{"formula": "missing O atom with 2 H atoms added, near the boundary of amorphous Al₂O₃ on amorphous InGaZnO₄", "case": "1.4 Å into the amorphous Al2O3 from interface 2", "xc": "DFT-HSE06", "remark": "one site in one model; a nearby site is lower; a lower state of another sort isn't counted; a lower structure may be missing; not checked against measurements", "binding energy against dissociation into 2 free H atoms (positive = bound), with charge +2 conserved [eV]": 5.46, "energy required to remove 2 H as free atoms, with E_F at the CBM of amorphous InGaZnO₄ [eV]": 5.46}
{"formula": "V_O+2H near the interface of a-SiO₂ on a-InGaZnO₄ (model 2)", "case": "0.5 Å into the amorphous InGaZnO4 from interface 2", "xc": "HISS", "remark": "one site in one model; the defect moves or rebonds away from this site; a lower structure may be missing; the passivant doesn't stay bonded at the defect; a nearby site is lower; a lower state of another sort isn't counted; includes a wider rearrangement of the stack; an unsure charge correction; not checked against measurements", "E_b relative to 2 free H atoms (positive if bound), E_F at the VBM of a-InGaZnO₄ [eV]": 10.83, "energy released on binding 2 free H atoms, for E_F at mid-gap of amorphous InGaZnO₄ [eV]": 7.27}